Simulation summary

Q: What does r²SCAN+rVV10 give for rhombohedral SbI₃(101̄1) with a HfO₂(010) (Pbca) overlayer?
A: The work of interfacial separation is 0.658 J/m^2, the shortest film–substrate distance is 1.97 Å and the interface dipole is -0.106 eV.

Q: What does r²SCAN+rVV10 give for cubic Ag₃PO₄(110) with a cuprite Cu₂O(110) overlayer?
A: The work of interfacial separation is 1.48 J/m^2, the shortest film–substrate distance is 1.83 Å and the interface dipole is -0.215 eV.

Q: What does r²SCAN+rVV10 give for cubic ScAl₃(111) with a bcc Li(110) overlayer?
A: The work of interfacial separation is 1.65 J/m^2, the shortest film–substrate distance is 2.71 Å and the contact potential difference Φ(film) − Φ(substrate) is -1.12 eV.

Task: estimate the r²SCAN+rVV10 result for palmierite-type Ba₃V₂O₈(011̄5) with a cubic CsAu(110) overlayer.
Answer: work of interfacial separation 0.507 J/m^2, shortest film–substrate distance 2.81 Å and interface dipole -0.979 eV

Q: What does r²SCAN+rVV10 give for P63/mmc Ta2GaC(0001) on I4/mcm Hf2Si(101)?
A: The work of interfacial separation is 4.11 J/m^2, the shortest film–substrate distance is 2.61 Å and the contact potential difference Φ(film) − Φ(substrate) is 1.58 eV.

Task: estimate the r²SCAN+rVV10 result for cubic BaO(100) with a cubic RbCl(110) overlayer.
Answer: work of interfacial separation 0.332 J/m^2, shortest film–substrate distance 2.95 Å and interface dipole 0.409 eV

Q: What does r²SCAN+rVV10 give for Fm-3m RbCl(110) on F-43m CdTe(110), fit 2?
A: The work of interfacial separation is 0.462 J/m^2, the shortest film–substrate distance is 2.69 Å and the interface dipole is -1.58 eV.

Q: What does r²SCAN+rVV10 give for cubic PtP₂(100) with a fcc Au(100) overlayer (remark: this method failed a lab check: work of separation)?
A: The work of interfacial separation is 2.35 J/m^2.

Task: estimate the r²SCAN+rVV10 result for orthorhombic MgB₇(010) with a rhombohedral Ni₃Se₂(011̄2) overlayer (remark: this method failed a lab check: work of separation).
Answer: work of interfacial separation 2.31 J/m^2

Q: What does r²SCAN+rVV10 give for F-43m BAs(110) on Fm-3m YN(100)?
A: The work of interfacial separation is 0.527 J/m^2, the shortest film–substrate distance is 3.10 Å and the interface dipole is 0.908 eV.

Q: What does r²SCAN+rVV10 give for trigonal Se(101̄0) with a monoclinic In₂Ge₂O₇(010) overlayer?
A: The work of interfacial separation is 0.554 J/m^2, the shortest film–substrate distance is 2.54 Å and the interface dipole is 0.960 eV.

Q: What does r²SCAN+rVV10 give for fcc Au(111) with a hexagonal Nb₄AlC₃(0001) overlayer, fit 2?
A: The work of interfacial separation is 3.83 J/m^2, the shortest film–substrate distance is 2.68 Å and the contact potential difference Φ(film) − Φ(substrate) is -0.689 eV.